Simulation summary

Na2MoS4 in P21/m; r2SCAN+rVV10; electric field gradient V$_{zz}$ at Mo: 2.52 ×10²¹ V/m²; EFG asymmetry parameter η at the Mo site: 0.85; magnitude of the Mo quadrupole coupling constant: 1.34 MHz; highest nuclear quadrupole resonance frequency of molybdenum: 0.364 MHz
monoclinic MnNiSb$_{6}$ in C2/m; DFT (r2SCAN); electric field gradient V$_{zz}$ at Mn: 1.34 ×10²¹ V/m²; EFG asymmetry parameter η at the Mn site: 0.62; magnitude of the Mn quadrupole coupling constant: 10.7 MHz; highest nuclear quadrupole resonance frequency of manganese: 3.02 MHz; electric field gradient V$_{zz}$ at Ni: -1.31 ×10²¹ V/m²; EFG asymmetry parameter η at the Ni site: 0.48
tetragonal RhAg$_{4}$Zn$_{5}$ in P4/mmm; DFT (r2SCAN); electric field gradient V$_{zz}$ at Rh: 3.59 ×10²¹ V/m²; EFG asymmetry parameter η at the Rh site: 0.00
orthorhombic Rh$_{5}$Ge$_{2}$As in Pbam; DFT (r2SCAN); electric field gradient V$_{zz}$ at Ge: 10.4 ×10²¹ V/m²; EFG asymmetry parameter η at the Ge site: 0.15; magnitude of the Ge quadrupole coupling constant: 49.5 MHz; highest nuclear quadrupole resonance frequency of germanium: 8.24 MHz; electric field gradient V$_{zz}$ at As: 11.4 ×10²¹ V/m²; EFG asymmetry parameter η at the As site: 0.03
AlNS2Cl6 in P21/m; r2SCAN+rVV10; electric field gradient V$_{zz}$ at N: -8.49 ×10²¹ V/m²; EFG asymmetry parameter η at the N site: 0.02; magnitude of the N quadrupole coupling constant: 4.20 MHz; highest nuclear quadrupole resonance frequency of nitrogen: 3.17 MHz
LaCuSnSeS2 in Cmcm; DFT (r2SCAN); electric field gradient V$_{zz}$ at La: 4.13 ×10²¹ V/m²; EFG asymmetry parameter η at the La site: 0.03; magnitude of the La quadrupole coupling constant: 20.6 MHz; highest nuclear quadrupole resonance frequency of lanthanum: 4.41 MHz; electric field gradient V$_{zz}$ at Cu: 2.11 ×10²¹ V/m²; EFG asymmetry parameter η at the Cu site: 0.87
orthorhombic Y$_{2}$Pd$_{2}$Cu in Immm; DFT (r2SCAN); electric field gradient V$_{zz}$ at Cu: 6.01 ×10²¹ V/m²; EFG asymmetry parameter η at the Cu site: 0.50; magnitude of the Cu quadrupole coupling constant: 31.9 MHz; highest nuclear quadrupole resonance frequency of copper: 16.6 MHz
La3ZnGe3 in Imm2; DFT (r2SCAN); electric field gradient V$_{zz}$ at Zn: 1.70 ×10²¹ V/m²; EFG asymmetry parameter η at the Zn site: 0.96; magnitude of the Zn quadrupole coupling constant: 5.01 MHz; highest nuclear quadrupole resonance frequency of zinc: 1.33 MHz
Nb2V3Ga in P63/mmc; DFT (r2SCAN); electric field gradient V$_{zz}$ at Nb: -3.04 ×10²¹ V/m²; EFG asymmetry parameter η at the Nb site: 0.00; magnitude of the Nb quadrupole coupling constant: 23.5 MHz; highest nuclear quadrupole resonance frequency of niobium: 3.92 MHz; electric field gradient V$_{zz}$ at V: 2.82 ×10²¹ V/m²; EFG asymmetry parameter η at the V site: 0.11
rhombohedral cerium triformate (Ce(HCO$_{2}$)$_{3}$) in R3m; r2SCAN+U; electric field gradient V$_{zz}$ at H: 2.40 ×10²¹ V/m²; EFG asymmetry parameter η at the H site: 0.06; magnitude of the H quadrupole coupling constant: 0.166 MHz; highest nuclear quadrupole resonance frequency of hydrogen: 0.127 MHz; electric field gradient V$_{zz}$ at C: 4.44 ×10²¹ V/m²; EFG asymmetry parameter η at the C site: 0.60
monoclinic SrAg$_{2}$SiF$_{8}$ in P2/m; DFT (r2SCAN); electric field gradient V$_{zz}$ at Si: -1.34 ×10²¹ V/m²; EFG asymmetry parameter η at the Si site: 0.64
orthorhombic LuRhGe in Pnma; DFT (r2SCAN); electric field gradient V$_{zz}$ at Lu: -8.10 ×10²¹ V/m²; EFG asymmetry parameter η at the Lu site: 0.79; magnitude of the Lu quadrupole coupling constant: 684 MHz; highest nuclear quadrupole resonance frequency of lutetium: 137 MHz; electric field gradient V$_{zz}$ at Rh: 5.26 ×10²¹ V/m²; EFG asymmetry parameter η at the Rh site: 0.56
CaIrZn in C2/m; DFT (r2SCAN); electric field gradient V$_{zz}$ at Ca: -2.58 ×10²¹ V/m²; EFG asymmetry parameter η at the Ca site: 0.69; magnitude of the Ca quadrupole coupling constant: 2.55 MHz; highest nuclear quadrupole resonance frequency of calcium: 0.518 MHz; electric field gradient V$_{zz}$ at Zn: 6.92 ×10²¹ V/m²; EFG asymmetry parameter η at the Zn site: 0.33
TaSb3S8 in R-3m; r2SCAN+rVV10; electric field gradient V$_{zz}$ at Ta: 5.90 ×10²¹ V/m²; EFG asymmetry parameter η at the Ta site: 0.00; magnitude of the Ta quadrupole coupling constant: 452 MHz; highest nuclear quadrupole resonance frequency of tantalum: 96.9 MHz; electric field gradient V$_{zz}$ at Sb: -3.25 ×10²¹ V/m²; EFG asymmetry parameter η at the Sb site: 0.48
cubic LiBa$_{4}$Bi$_{3}$O$_{12}$ in Im$\bar{3}$m; DFT (r2SCAN); electric field gradient V$_{zz}$ at Li: 0.00 ×10²¹ V/m²; electric field gradient V$_{zz}$ at Ba: -3.22 ×10²¹ V/m²; EFG asymmetry parameter η at the Ba site: 0.00; magnitude of the Ba quadrupole coupling constant: 18.4 MHz; highest nuclear quadrupole resonance frequency of barium: 9.20 MHz; electric field gradient V$_{zz}$ at Bi: -50.4 ×10²¹ V/m²
triclinic Cs$_{2}$Hg$_{2}$F$_{7}$ in P$\bar{1}$; DFT (r2SCAN); electric field gradient V$_{zz}$ at Cs: -7.31 ×10²¹ V/m²; EFG asymmetry parameter η at the Cs site: 0.15; magnitude of the Cs quadrupole coupling constant: 0.606 MHz; highest nuclear quadrupole resonance frequency of cesium: 0.130 MHz
orthorhombic C$_{6}$H$_{2}$Cl$_{4}$InN$_{2}$S$_{4}$ in Cmcm; r2SCAN+rVV10; electric field gradient V$_{zz}$ at In: -9.32 ×10²¹ V/m²; EFG asymmetry parameter η at the In site: 0.73; magnitude of the In quadrupole coupling constant: 174 MHz; highest nuclear quadrupole resonance frequency of indium: 27.7 MHz; electric field gradient V$_{zz}$ at N: 6.42 ×10²¹ V/m²; EFG asymmetry parameter η at the N site: 0.48
orthorhombic Ba$_{2}$Ag$_{2}$Au$_{3}$ in Cmcm; DFT (r2SCAN); electric field gradient V$_{zz}$ at Ag: -0.72 ×10²¹ V/m²; EFG asymmetry parameter η at the Ag site: 0.41
monoclinic Mg$_{6}$Ir$_{3}$Zn in C2/m; DFT (r2SCAN); electric field gradient V$_{zz}$ at Zn: -14.2 ×10²¹ V/m²; EFG asymmetry parameter η at the Zn site: 0.00; magnitude of the Zn quadrupole coupling constant: 41.9 MHz; highest nuclear quadrupole resonance frequency of zinc: 12.6 MHz
C14 ScFe$_{2}$; DFT (r2SCAN); electric field gradient V$_{zz}$ at Sc: -0.03 ×10²¹ V/m²
NiPd3Ge2 in Ibam; DFT (r2SCAN); electric field gradient V$_{zz}$ at Ni: 2.03 ×10²¹ V/m²; EFG asymmetry parameter η at the Ni site: 0.96; magnitude of the Ni quadrupole coupling constant: 7.94 MHz; highest nuclear quadrupole resonance frequency of nickel: 4.54 MHz; electric field gradient V$_{zz}$ at Ge: -5.58 ×10²¹ V/m²; EFG asymmetry parameter η at the Ge site: 0.10
hexagonal CaCu$_{2}$Zn in P6$_{3}$/mmc; DFT (r2SCAN); electric field gradient V$_{zz}$ at Ca: -2.89 ×10²¹ V/m²; EFG asymmetry parameter η at the Ca site: 0.00; magnitude of the Ca quadrupole coupling constant: 2.85 MHz; highest nuclear quadrupole resonance frequency of calcium: 0.611 MHz; electric field gradient V$_{zz}$ at Cu: 5.56 ×10²¹ V/m²; EFG asymmetry parameter η at the Cu site: 0.00
orthorhombic Zr$_{2}$Ni$_{2}$Si$_{3}$ in Cmcm; DFT (r2SCAN); electric field gradient V$_{zz}$ at Ni: 2.32 ×10²¹ V/m²; EFG asymmetry parameter η at the Ni site: 0.52; magnitude of the Ni quadrupole coupling constant: 9.08 MHz; highest nuclear quadrupole resonance frequency of nickel: 4.74 MHz
triclinic MgMn$_{5}$FeO$_{12}$ in P1; r2SCAN+U+rVV10; electric field gradient V$_{zz}$ at Mg: -0.94 ×10²¹ V/m²; EFG asymmetry parameter η at the Mg site: 0.24; magnitude of the Mg quadrupole coupling constant: 4.51 MHz; highest nuclear quadrupole resonance frequency of magnesium: 1.34 MHz; electric field gradient V$_{zz}$ at Fe: 4.59 ×10²¹ V/m²; EFG asymmetry parameter η at the Fe site: 0.20
cubic MgMoFe$_{4}$ in F$\bar{4}$3m; DFT (r2SCAN); electric field gradient V$_{zz}$ at Mg: 0.00 ×10²¹ V/m²; electric field gradient V$_{zz}$ at Mo: 0.00 ×10²¹ V/m²; electric field gradient V$_{zz}$ at Fe: -8.70 ×10²¹ V/m²; EFG asymmetry parameter η at the Fe site: 0.00
tetragonal Sr$_{2}$Pd$_{3}$Sn$_{4}$Ge in P$\bar{4}$m2; DFT (r2SCAN); electric field gradient V$_{zz}$ at Sr: -2.45 ×10²¹ V/m²; EFG asymmetry parameter η at the Sr site: 0.92; magnitude of the Sr quadrupole coupling constant: 18.1 MHz; highest nuclear quadrupole resonance frequency of strontium: 2.79 MHz; electric field gradient V$_{zz}$ at Ge: -9.99 ×10²¹ V/m²; EFG asymmetry parameter η at the Ge site: 0.00
tetragonal MoNi$_{6}$Zn in P4/mmm; DFT (r2SCAN); electric field gradient V$_{zz}$ at Mo: 3.06 ×10²¹ V/m²; EFG asymmetry parameter η at the Mo site: 0.00; magnitude of the Mo quadrupole coupling constant: 1.63 MHz; highest nuclear quadrupole resonance frequency of molybdenum: 0.488 MHz; electric field gradient V$_{zz}$ at Zn: 0.71 ×10²¹ V/m²; EFG asymmetry parameter η at the Zn site: 0.00
MgIn2F8 in C2/m; DFT (r2SCAN); electric field gradient V$_{zz}$ at Mg: -1.91 ×10²¹ V/m²; EFG asymmetry parameter η at the Mg site: 0.56; magnitude of the Mg quadrupole coupling constant: 9.19 MHz; highest nuclear quadrupole resonance frequency of magnesium: 2.61 MHz; electric field gradient V$_{zz}$ at In: -9.80 ×10²¹ V/m²; EFG asymmetry parameter η at the In site: 0.46
hexagonal B1 Co4 Pr1 in P6/mmm; DFT (r2SCAN); electric field gradient V$_{zz}$ at B: -0.37 ×10²¹ V/m²; EFG asymmetry parameter η at the B site: 0.61; magnitude of the B quadrupole coupling constant: 0.361 MHz; highest nuclear quadrupole resonance frequency of boron: 0.192 MHz
CaFe3(CO3)4 in R3; r2SCAN+U; electric field gradient V$_{zz}$ at Ca: -1.57 ×10²¹ V/m²; EFG asymmetry parameter η at the Ca site: 0.00; magnitude of the Ca quadrupole coupling constant: 1.55 MHz; highest nuclear quadrupole resonance frequency of calcium: 0.331 MHz; electric field gradient V$_{zz}$ at Fe: 19.1 ×10²¹ V/m²; EFG asymmetry parameter η at the Fe site: 0.18
tetragonal Gd$_{2}$Ti$_{2}$O$_{5}$Te$_{2}$ in I4/mmm; r2SCAN+rVV10; electric field gradient V$_{zz}$ at Gd: 8.21 ×10²¹ V/m²; EFG asymmetry parameter η at the Gd site: 0.00; magnitude of the Gd quadrupole coupling constant: 252 MHz; highest nuclear quadrupole resonance frequency of gadolinium: 126 MHz; electric field gradient V$_{zz}$ at Ti: 2.60 ×10²¹ V/m²; EFG asymmetry parameter η at the Ti site: 0.00
BaLa2Sc2O7 in P42/mnm; DFT (r2SCAN); electric field gradient V$_{zz}$ at Ba: -8.45 ×10²¹ V/m²; EFG asymmetry parameter η at the Ba site: 0.69; magnitude of the Ba quadrupole coupling constant: 48.2 MHz; highest nuclear quadrupole resonance frequency of barium: 26.0 MHz; electric field gradient V$_{zz}$ at La: 9.41 ×10²¹ V/m²; EFG asymmetry parameter η at the La site: 0.98